formula & case & theory & HOMO eigenvalue [eV] & energy of the lowest unoccupied molecular orbital (which may be diffuse) [eV] & solvation energy ΔE$_{solv}$ in implicit solvent [kJ mol⁻¹] & dipole moment about the center of mass [D] \\
\hline
[WF$_6$(OH)]⁻ in aqueous solution & capped octahedral, singlet & ωB97M-V/SMD//B3LYP-D4 with no outer waters & -12.178 & -0.835 & -223.0 & 3.36 \\